First-principles data

When the reaction Ta-O-H* + SiCl4 → Ta-O-SiCl3* + HCl (next cycle's ligand exchange; following O-H* + TaCl5 → O-TaCl4* + HCl and then O-TaCl4* + H2O → O-TaCl3(OH)* + HCl and then O-TaCl3(OH)* + H2O → O-TaCl2(OH)2* + HCl and then O-TaCl2(OH)2* + H2O → O-TaCl(OH)3* + HCl and then O-TaCl(OH)3* + H2O → O-Ta(OH)4* + HCl; the grafted Ta is bonded to one O and one OH of the surface) on α-cristobalite SiO2(101) with 4.9 single silanols per nm² (1.63 nm² cell) is calculated with transition-state theory on r2SCAN+rVV10 (remark: this method missed its lab check on barriers), the common logarithm of the rate coefficient in s⁻¹ for reaction from the adsorbed state at T = 300 °C is 8.4 and the common logarithm of the rate coefficient in s⁻¹ for reaction from the adsorbed state at T = 400 °C is 9.2. We ran transition-state theory on RPBE//r2SCAN+rVV10 on the etch step Cl(g) → Cl (on the site's own Si), with the surface's Ge-Si parted (the first reaction of Cl• near the Si-Si back bond of (*Ge)(*Si)SiCl2; once the site has reacted with 1 Cl2; Ge in place of one of the site's Si neighbours) on Si(100)-(2×1), with one Cl on each dimer atom (1.18 nm² cell) (remark: r2SCAN+rVV10 missed its lab check on barriers; another bond may react more easily; includes the strain of a crowded layer; semilocal DFT tends to lower or remove radicals' barriers) and found that its common logarithm of the rate coefficient in s⁻¹ for crossing the barrier from the adsorbed state at 25 °C is 6.6, its common logarithm of the rate coefficient in s⁻¹ for crossing the barrier from the adsorbed state at 250 °C is 9.0 and its common logarithm of the rate coefficient in s⁻¹ for crossing the barrier from the adsorbed state at 600 °C is 10.2. We ran transition-state theory on RPBE//r2SCAN+rVV10 on the etch step (*Ge)GeHCl2 → *GeH + GeCl2(g) (GeCl2 leaving) on Ge(111), with one H on each top Ge atom (1.25 nm² cell) (remark: r2SCAN+rVV10 missed its lab check on barriers) and found that its log (base 10) of the elementary rate constant for barrier crossing, in 1/s, at a temperature of 25 °C is -10.8, its log (base 10) of the elementary rate constant for barrier crossing, in 1/s, at a temperature of 250 °C is -0.7 and its log (base 10) of the elementary rate constant for barrier crossing, in 1/s, at a temperature of 600 °C is 4.8. We ran transition-state theory on rev-vdW-DF2//r2SCAN+rVV10 on the etch step (*N)2(*NH)SiCl + HF(g) + HF(g) → (*N)2SiClF + *NH2 + HF(g) (HF breaking the Si-N back bond (to *NH), with a second HF as the proton's relay) on β-phase Si$_3$N$_4$ (0001) surface functionalized with chlorine at 6.0 atoms/nm² and NH at 6.0 groups/nm² (lateral cell size: 1.50 nm²) (remark: r2SCAN+rVV10 missed its lab check on barriers; a higher saddle may lie on the way; the path runs on past a lower adduct; the products lie above the transition state) and found that its common logarithm of the rate coefficient in s⁻¹ for crossing the barrier from the adsorbed state at 25 °C is -15.5, its common logarithm of the rate coefficient in s⁻¹ for crossing the barrier from the adsorbed state at 250 °C is -3.8 and its common logarithm of the rate coefficient in s⁻¹ for crossing the barrier from the adsorbed state at 600 °C is 2.4. We ran transition-state theory on HSE06-D3(BJ)//r2SCAN+rVV10 on the reaction GaCl3(g) → GaCl2* + Cl* (dissociative adsorption; GaCl2 goes to the N atom and Cl to the Al atom) at two top atoms that face each other across a trough (bare Al and bare N) on clean (10-10) surface of AlN (1.23 nm² simulation cell) (remark: r2SCAN+rVV10 missed its lab check on barriers; other bonds change too) and found that its log10 of the rate coefficient in s⁻¹ for crossing the barrier out of the adsorbed state at 1100 °C is 11.9, its log10 of the rate coefficient in s⁻¹ for crossing the barrier out of the adsorbed state at 1350 °C is 12.0 and its log10 of the rate coefficient in s⁻¹ for crossing the barrier out of the adsorbed state at 1600 °C is 12.1. When the reaction F* + H* → HF(g) (recombinative desorption) at facing atoms of two dimer rows (Si-F and Ge-H) on otherwise clean Si(001)-2×1 (2.36 nm² cell) is calculated with transition-state theory on rev-vdW-DF2//r2SCAN+rVV10 (remark: r2SCAN+rVV10 missed its lab check on barriers; a bare dimer is flat rather than buckled in some state; a spin crossing wasn't calculated; a state with two lone dangling bonds may have a lower, spin-polarized form), the log10 of k in 1/s for the activated step at a temperature of 400 °C is -5.7, the log10 of k in 1/s for the activated step at a temperature of 600 °C is -1.3, the log10 of k in 1/s for the activated step at a temperature of 800 °C is 1.5 and the log10 of k in 1/s for the activated step at a temperature of 1000 °C is 3.4. We ran transition-state theory on rev-vdW-DF2//r2SCAN+rVV10 on the etch step *AlF + HF(g) → *AlF-F + H (on 1 O) (HF splitting its H-F bond; once the site has reacted with 1 HF) on amorphous Al$_2$O$_3$ with no adsorbates or capping groups (at a site with one Al that starts bonded to F at 1.66, O at 1.71, O at 1.79 and O at 1.83 Å, 1.11 nm² cell) (remark: not checked against measurements; one patch of a glass that a learned potential made) and found that its common logarithm of the rate coefficient in s⁻¹ for crossing the barrier from the adsorbed state at 25 °C is 7.6, its common logarithm of the rate coefficient in s⁻¹ for crossing the barrier from the adsorbed state at 250 °C is 9.8 and its common logarithm of the rate coefficient in s⁻¹ for crossing the barrier from the adsorbed state at 600 °C is 11.0.